ωB97M-V/SMD//B3LYP-D4 run on TS1 for Si-N hydrolysis of SiF₃-NHSi(CH₃)₃ (SiCN cluster model) in water, 3 further explicit waters, in pure water, associative path; at this point: Si-O forms finished: Si-N Wiberg bond order (bond to the leaving group) = 0.87, intrinsic atomic orbital charge on the central Si = 2.00 e, intrinsic atomic orbital charge on the leaving N = -1.18 e, Si-O Wiberg bond order (forming bond) = 0.22
ωB97M-V/SMD//B3LYP-D4 run on second transition state in the aqueous cleavage of the Si-N bond of Si(NHSiH3)2F-NHSiH3 (a cluster model of silicon nitride) by water (helped by acetic acid), 3 further explicit waters, etchant at 1 mol/L, associative path; at this point: H transfer finished: Si-N Wiberg bond order (bond to the leaving group) = 0.62, intrinsic atomic orbital charge on the central Si = 1.78 e, intrinsic atomic orbital charge on the leaving N = -1.08 e
ωB97M-V/SMD//B3LYP-D4 run on first intermediate formed when H₂PO₄⁻ cleaves the Si-N bond of Si(NH₂)(OH)₂-N(SiH₃)₂ (a silicon nitride model cluster) in water, 3 further explicit waters, etchant at 1 mol/L, associative path; at this point: adduct finished: Si-N Wiberg bond order (bond to the leaving group) = 0.68, intrinsic atomic orbital charge on the central Si = 1.79 e, intrinsic atomic orbital charge on the leaving N = -1.34 e
ωB97M-V/SMD//B3LYP-D4 run on the first transition state in the aqueous cleavage of the Si-N bond of SiF3-N(SiH3)2 (a cluster model of silicon nitride) by water (helped by acetic acid), 3 further explicit waters, etchant at 1 mol/L, associative path; at this point: Si-O forms finished: Si-N Wiberg bond order (bond to the leaving group) = 0.81, intrinsic atomic orbital charge on the central Si = 2.01 e, intrinsic atomic orbital charge on the leaving N = -1.35 e, Si-O Wiberg bond order (forming bond) = 0.20
ωB97M-V/SMD//B3LYP-D4 run on second intermediate in the aqueous cleavage of the Si-N bond of Si(OH)2-NH in the ring Si(OH)2NH(SiH2NH) (a cluster model of silicon nitride) by water (helped by H3PO4), 3 further explicit waters, etchant at 1 mol/L, associative path; at this point: adduct finished: Si-N Wiberg bond order (bond to the leaving group) = 0.71, intrinsic atomic orbital charge on the leaving N = -1.20 e
ωB97M-V/SMD//B3LYP-D4 run on TS1 for HF cleavage of the Si-N bond in Si(OH)₃-NHSi(OH)₃, a Si3N4 cluster model, in the presence of HCl in water, 3 further explicit waters, etchant at 1 mol/L, its parts already together, associative path; at this point: Si-F forms and H transfer finished: Si-N Wiberg bond order (bond to the leaving group) = 0.50, intrinsic atomic orbital charge on the central Si = 1.90 e, intrinsic atomic orbital charge on the leaving N = -0.97 e, Si-F Wiberg bond order (forming bond) = 0.17
ωB97M-V/SMD//B3LYP-D4 run on second saddle point along the path for aqueous-phase Si–N cleavage by OH⁻ in a Si(OH)₃–NH₂ cluster representing silicon nitride, 6 further explicit waters, etchant at 1 mol/L, associative path; at this point: Si-N breaks finished: Si-N Wiberg bond order (bond to the leaving group) = 0.18, intrinsic atomic orbital charge on the central Si = 1.84 e, intrinsic atomic orbital charge on the leaving N = -0.80 e
ωB97M-V/SMD//B3LYP-D4 run on the first intermediate in the aqueous cleavage of the Si-N bond of Si(NH2)2(OH)-N(SiH3)2 (a cluster model of silicon nitride) by H3PO4 with H3O⁺, 3 further explicit waters, etchant at 1 mol/L, its parts already together, associative path; at this point: adduct finished: Si-N Wiberg bond order (bond to the leaving group) = 0.69, intrinsic atomic orbital charge on the central Si = 1.76 e, intrinsic atomic orbital charge on the leaving N = -1.34 e
ωB97M-V/SMD//B3LYP-D4 run on the first transition state in the aqueous cleavage of the Si-N bond of Si(NH2)(OH)2-NHSiH3 (a cluster model of silicon nitride) by HF2⁻ with NH4⁺, 3 further explicit waters, etchant at 1 mol/L, its parts already together, associative path; at this point: Si-F forms finished: Si-N Wiberg bond order (bond to the leaving group) = 0.80, intrinsic atomic orbital charge on the central Si = 1.87 e, intrinsic atomic orbital charge on the leaving N = -1.20 e, Si-F Wiberg bond order (forming bond) = 0.08
ωB97M-V/SMD//B3LYP-D4 run on second intermediate along the NH₃-mediated Si–N hydrolysis pathway of an aqueous Si(NH₂)(OH)₂-NHSiH₃ cluster representing Si3N4, 3 further explicit waters, etchant at 1 mol/L, associative path; at this point: adduct finished: Si-N Wiberg bond order (bond to the leaving group) = 0.75, intrinsic atomic orbital charge on the central Si = 1.80 e, intrinsic atomic orbital charge on the leaving N = -1.19 e
ωB97M-V/SMD//B3LYP-D4 run on second reaction intermediate for cleavage of the Si–N bond in Si(NHSiH₃)₂(NH₂)-NHSiH₃ (silicon nitride cluster model) by HF₂⁻ in aqueous solution, 3 further explicit waters, etchant at 1 mol/L, associative path; at this point: adduct finished: Si-N Wiberg bond order (bond to the leaving group) = 0.79, intrinsic atomic orbital charge on the leaving N = -1.17 e
ωB97M-V/SMD//B3LYP-D4 run on fifth transition state in the aqueous cleavage of the Si-N bond of SiF3-NHSiF3 (a cluster model of silicon nitride) by HF2⁻, 3 further explicit waters, etchant at 1 mol/L, associative path; at this point: H transfer finished: Si-N Wiberg bond order (bond to the leaving group) = 0.36, intrinsic atomic orbital charge on the central Si = 1.99 e, intrinsic atomic orbital charge on the leaving N = -1.00 e
ωB97M-V/SMD//B3LYP-D4 run on first activated complex in the hydrolysis of the Si-N bond of silicon nitride cluster SiF₃-NHSiH₃ by water in aqueous solution, 6 further explicit waters, in pure water, associative path; at this point: Si-O forms and H transfer (remark: the vibrations don't confirm a saddle) finished: Si-N Wiberg bond order (bond to the leaving group) = 0.87, intrinsic atomic orbital charge on the central Si = 2.07 e, intrinsic atomic orbital charge on the leaving N = -1.22 e
ωB97M-V/SMD//B3LYP-D4 run on second intermediate in the aqueous cleavage of the Si-N bond of Si(OSiH3)(NH2)2-NHSiH3 (a cluster model of silicon oxynitride) by H3PO4 with H3O⁺, 3 further explicit waters, etchant at 1 mol/L, its parts already together, associative path; at this point: adduct finished: Si-N Wiberg bond order (bond to the leaving group) = 0.69, intrinsic atomic orbital charge on the central Si = 1.75 e, intrinsic atomic orbital charge on the leaving N = -1.19 e
ωB97M-V/SMD//B3LYP-D4 run on first transition state for Si–N bond cleavage in SiF₃-NHSi(CH₃)₃ (SiCN cluster model) by HF in water, 3 further explicit waters, etchant at 1 mol/L, associative path; at this point: Si-F forms and 2 H transfers finished: Si-N Wiberg bond order (bond to the leaving group) = 0.84, intrinsic atomic orbital charge on the central Si = 2.02 e, intrinsic atomic orbital charge on the leaving N = -1.18 e, Si-F Wiberg bond order (forming bond) = 0.18
ωB97M-V/SMD//B3LYP-D4 run on the third transition state in the aqueous cleavage of the Si-N bond of SiF3-N(SiH3)2 (a cluster model of silicon nitride) by F⁻, 6 further explicit waters, etchant at 1 mol/L, associative path; at this point: 2 H transfers finished: Si-N Wiberg bond order (bond to the leaving group) = 0.48, intrinsic atomic orbital charge on the central Si = 1.94 e, intrinsic atomic orbital charge on the leaving N = -1.20 e
ωB97M-V/SMD//B3LYP-D4 run on the fourth transition state in the aqueous cleavage of the Si-N bond of SiF3-NHSiH3 (a cluster model of silicon nitride) by HF2⁻, 2 further explicit waters, etchant at 1 mol/L, associative path; at this point: Si-N breaks finished: Si-N Wiberg bond order (bond to the leaving group) = 0.04, intrinsic atomic orbital charge on the central Si = 2.04 e, intrinsic atomic orbital charge on the leaving N = -1.03 e
ωB97M-V/SMD//B3LYP-D4 run on first activated complex in the hydrolysis of the Si-N bond of silicon nitride cluster Si(NH₂)₃-NH₂ by water in aqueous solution, 6 further explicit waters, in pure water, associative path; at this point: Si-O forms finished: Si-N Wiberg bond order (bond to the leaving group) = 0.80, intrinsic atomic orbital charge on the central Si = 1.75 e, intrinsic atomic orbital charge on the leaving N = -1.00 e, Si-O Wiberg bond order (forming bond) = 0.14
ωB97M-V/SMD//B3LYP-D4 run on TS2 of water-mediated Si-N bond cleavage in the SiF₃-N(SiH₃)₂ cluster (silicon nitride model) in aqueous solution, 2 further explicit waters, in pure water, associative path; at this point: Si-O forms finished: Si-N Wiberg bond order (bond to the leaving group) = 0.71, intrinsic atomic orbital charge on the central Si = 1.97 e, intrinsic atomic orbital charge on the leaving N = -1.35 e, Si-O Wiberg bond order (forming bond) = 0.07
ωB97M-V/SMD//B3LYP-D4 run on the second intermediate in the aqueous cleavage of the Si-N bond of Si(NH2)2(OH)-NH2 (a cluster model of silicon nitride) by acid hydrolysis with H3O⁺, 3 further explicit waters, etchant at 1 mol/L, associative path; at this point: adduct finished: Si-N Wiberg bond order (bond to the leaving group) = 0.40
ωB97M-V/SMD//B3LYP-D4 run on third intermediate in breaking the Si-N bond of the SiCN model cluster SiF₃-N(CH₃)₂ with OH⁻ ions in water, 3 further explicit waters, etchant at 1 mol/L, associative path; at this point: adduct finished: Si-N Wiberg bond order (bond to the leaving group) = 0.37, intrinsic atomic orbital charge on the central Si = 1.95 e, intrinsic atomic orbital charge on the leaving N = -0.48 e, Si-O Wiberg bond order (new bond) = 0.91
ωB97M-V/SMD//B3LYP-D4 run on the second transition state in the aqueous cleavage of the Si-N bond of Si(NH2)2(OH)-NHSiH3 (a cluster model of silicon nitride) by HF2⁻, no further explicit waters, etchant at 1 mol/L, associative path; at this point: H transfer finished: Si-N Wiberg bond order (bond to the leaving group) = 0.66, intrinsic atomic orbital charge on the central Si = 1.76 e, intrinsic atomic orbital charge on the leaving N = -1.19 e
ωB97M-V/SMD//B3LYP-D4 run on second intermediate species in Si–N bond rupture via HF attack on Si(NH₂)₃-NH₂ (a molecular model of silicon nitride) in water, 2 further explicit waters, etchant at 1 mol/L, associative path; at this point: adduct finished: Si-N Wiberg bond order (bond to the leaving group) = 0.39, intrinsic atomic orbital charge on the central Si = 1.78 e, intrinsic atomic orbital charge on the leaving N = -0.77 e, Si-F Wiberg bond order (new bond) = 0.49